[r²SCAN+SOC] Zr3TiN4 (space group Cmmm, No. 65), point defect V_Zr^{×} (site 1 of 2), periodic cell with 32 atoms: density of states within about 0.4 eV of the Fermi energy = 0.326 states/eV per atom